DFT results

| Crystal | Space group | Functional | G0W0 Fermi surface complexity factor for electrons | G₀W₀ conduction-band effective mass in the light-mass direction [m₀] | m_e* (G0W0, heaviest direction) [m₀] | Assured n-type complexity factor calculated with G0W0 | Assured DOS mass m_d* for electrons from G₀W₀ [m₀] |
|---|---|---|---|---|---|---|---|
| Sn2TiO6 | P42/mnm | G0W0 from r2SCAN | 1.2 | 0.56 | 1.86 | 1.2 | 1.20 |
| Mg5SeS4 | R-3m | G0W0 from r2SCAN | 3.1 | 0.34 | 0.34 | 3.1 | 0.71 |
| Nb2Sr6O11 | P1 | G0W0 from r2SCAN | 0.9 | 0.89 | 1.33 | 0.9 | 1.02 |
| In4Se3S | P63mc | G0W0 from r2SCAN | 1 | 0.13 | 0.16 | 1 | 0.15 |
| ordered ZnSe0.2S0.8 | I-4m2 | G0W0 from r2SCAN | 1 | 0.19 | 0.19 | 1 | 0.19 |
| ordered AgIn0.5Ga0.5S2 | I-4 | G0W0 from r2SCAN | 0.9 | 0.17 | 0.18 | 0.9 | 0.17 |
| ordered BaZr0.25Ti0.75O3 | I4mm | G0W0 from r2SCAN | 2.1 | 0.47 | 7.54 | 2.1 | 1.13 |
| HgAg2GeSeS3 | Cm | G0W0 from r2SCAN | 0.9 | 0.13 | 0.16 | 0.9 | 0.13 |